{"formula": "trigonal RuCo₃Ni₂ intermetallic", "sg": "P3m1", "xc": "DFT (PBEsol)", "elastic stiffness constant C13 [GPa]": 144.5, "elastic stiffness constant C33 [GPa]": 441.5, "elastic stiffness constant C44 [GPa]": 100.0, "largest on-site spin moment [μ_B]": 1.725, "Poisson's ratio νH in the Hill approximation": 0.298, "longitudinal sound velocity vl (polycrystalline) [km s⁻¹]": 6.369}